Task: estimate the r2SCAN+rVV10 result for Bi0.53Pb0.33Ta0.14O1.475 glass (remark: a learned potential made the glass).
Answer: Born effective charge averaged over Bi atoms 3.81 e, Born effective charge averaged over O atoms -2.56 e, Born effective charge averaged over Pb atoms 2.94 e and Born effective charge averaged over Ta atoms 5.46 e

Q: What does r2SCAN+rVV10 give for Hf0.56Sc0.44O1.78 glass (remark: a learned potential made the glass)?
A: The Born effective charge averaged over Hf atoms is 4.92 e, the Born effective charge averaged over O atoms is -2.49 e and the Born effective charge averaged over Sc atoms is 3.81 e.

Task: estimate the r2SCAN+rVV10 result for amorphous Zn79In21 oxide (remark: a learned potential made the glass).
Answer: Born effective charge averaged over In atoms 3.14 e, Born effective charge averaged over O atoms -2.10 e and Born effective charge averaged over Zn atoms 2.10 e

Q: What does r2SCAN+rVV10 give for amorphous Sb50As11Se39 (remark: a learned potential made the glass)?
A: The Born effective charge averaged over As atoms is -0.70 e, the Born effective charge averaged over Sb atoms is 2.07 e and the Born effective charge averaged over Se atoms is -2.46 e.

Q: What does r2SCAN+rVV10 give for amorphous Si76La24 oxynitride with 18% N (remark: a learned potential made the glass)?
A: The Born effective charge averaged over La atoms is 3.90 e, the Born effective charge averaged over N atoms is -2.25 e, the Born effective charge averaged over O atoms is -1.91 e and the Born effective charge averaged over Si atoms is 3.24 e.

Q: What does r2SCAN+rVV10 give for Zr0.92La0.08O1.96 glass (remark: a learned potential made the glass)?
A: The Born effective charge averaged over La atoms is 4.36 e, the Born effective charge averaged over O atoms is -2.59 e and the Born effective charge averaged over Zr atoms is 5.14 e.

Task: estimate the r2SCAN+rVV10 result for Si0.49Al0.17B0.17Ca0.17O1.66 glass (remark: a learned potential made the glass).
Answer: Born effective charge averaged over Al atoms 2.69 e, Born effective charge averaged over B atoms 2.23 e, Born effective charge averaged over Ca atoms 2.35 e, Born effective charge averaged over O atoms -1.67 e and Born effective charge averaged over Si atoms 3.16 e

Task: estimate the r2SCAN+rVV10 result for Ge29Se16Si13Te42 glass (remark: a learned potential made the glass).
Answer: Born effective charge averaged over Ge atoms 1.95 e, Born effective charge averaged over Se atoms -1.65 e, Born effective charge averaged over Si atoms 2.09 e and Born effective charge averaged over Te atoms -1.36 e

Q: What does r2SCAN+rVV10 give for Ge28S19Se53 glass (remark: a learned potential made the glass)?
A: The Born effective charge averaged over Ge atoms is 2.41 e, the Born effective charge averaged over S atoms is -1.28 e and the Born effective charge averaged over Se atoms is -0.81 e.

Q: What does r2SCAN+rVV10 give for Al0.56Si0.44OxNy glass (N/(N+O) = 0.44) (remark: a learned potential made the glass)?
A: The Born effective charge averaged over Al atoms is 2.77 e, the Born effective charge averaged over N atoms is -2.26 e, the Born effective charge averaged over O atoms is -1.95 e and the Born effective charge averaged over Si atoms is 3.16 e.

Q: What does r2SCAN+rVV10 give for Ge19S13Se40Si28 glass (remark: a learned potential made the glass)?
A: The Born effective charge averaged over Ge atoms is 1.25 e, the Born effective charge averaged over S atoms is -1.61 e, the Born effective charge averaged over Se atoms is -1.40 e and the Born effective charge averaged over Si atoms is 1.90 e.

Task: estimate the r2SCAN+rVV10 result for Si0.5K0.3B0.13Na0.07O1.38 glass (remark: a learned potential made the glass; the cells have voids).
Answer: Born effective charge averaged over B atoms 2.05 e, Born effective charge averaged over K atoms 1.16 e, Born effective charge averaged over Na atoms 1.04 e, Born effective charge averaged over O atoms -1.58 e and Born effective charge averaged over Si atoms 2.98 e